formula; system; theory; remark; layer-9-to-layer-4 segregation energy, beneath-dimer-row position, negative values favour segregation [eV]
clean Si(001)-(2×1) under +1.5% biaxial strain; neutral Al atom on Si's site, A = 2.44 nm² per surface cell; r2SCAN+rVV10; "this method missed its lab check; a bare dimer is flat rather than buckled in some state; includes a rearrangement of the surface; may include the trapping of the dopant's carrier; on this stretched face a flat dimer may be lower"; -0.30